Calculations on monoclinic CoVI6 [C2/m, no. 12] with r2SCAN+U+rVV10 yield a nearest neighbours (V–I) of 2.75 Å and a nearest neighbours (Co–I) of 2.77 Å.

With DFT-r2SCAN, we obtain for monoclinic Rh2SiSb [P21/m, no. 11] a permittivity at 633 nm (ε1) of 10 and a permittivity at 633 nm (ε2) of 20.

With DFT-r2SCAN, we obtain for Ca7Cu17O24 [Pm] an electron density of states mass of 1.8 m_e, an effective density of conduction states at 300 K of 6e+19 per cm³, a distance to the next conduction band of its spin of 0.17 eV, a distance to the conduction bottom of the other spin of 0.21 eV, a hole mass of 1.2 m_e and a hole density of states mass of 3.4 m_e.

Calculations on triclinic C13H22O [P-1, no. 2] with r2SCAN+rVV10 yield a field gradient Vzz (O) of -13.8 ×10²¹ V/m², a field gradient's asymmetry (O) of 0.32, a quadrupole coupling size (O) of 8.55 MHz and a highest NQR line (O) of 2.52 MHz.